DFT results

Task: estimate the r2SCAN+rVV10 result for Tl3MnSb2Se6 in C2/m.
Answer: V/N 26 A^3/atom

Q: What does r2SCAN give for NH4PbCl3 in R3?
A: The V/N is 20 A^3/atom.

Task: estimate the r2SCAN result for LaY2Al9 in R-3m.
Answer: V/N 20 A^3/atom

Task: estimate the r2SCAN+U result for ZnScCrO4 in Imma.
Answer: V/N 11 A^3/atom

Task: estimate the r2SCAN+rVV10 result for K2SrSnTe4 in I-42m.
Answer: V/N 36 A^3/atom

Q: What does r2SCAN give for Sc3NiAl2C in Fd-3m?
A: The V/N is 16 A^3/atom.

Task: estimate the r2SCAN result for Hf2MoAg in P4/mmm.
Answer: V/N 19 A^3/atom

Task: estimate the r2SCAN+rVV10 result for Y8GaGe3Te4 in R-3m.
Answer: V/N 27 A^3/atom

Task: estimate the r2SCAN+rVV10 result for Ba4Zn3 in I4/mmm.
Answer: V/N 39 A^3/atom

Task: estimate the r2SCAN+rVV10 result for Cs2Y2SeS3 in P3m1.
Answer: V/N 29 A^3/atom

Task: estimate the r2SCAN result for Y6Pt2S in P21/c.
Answer: V/N 26 A^3/atom

Q: What does r2SCAN give for NaPt5Ge2 in Immm?
A: The V/N is 17 A^3/atom.

Q: What does r2SCAN give for LaCuSnS3 in P21/m?
A: The V/N is 24 A^3/atom.

Q: What does r2SCAN give for Mg4ZnGa3 in P4/mmm?
A: The V/N is 18 A^3/atom.

Q: What does r2SCAN+U give for Rb2PuO3 in C2/m?
A: The V/N is 19 A^3/atom.

Q: What does r2SCAN give for TaNi8Rh6 in P-1?
A: The V/N is 12 A^3/atom.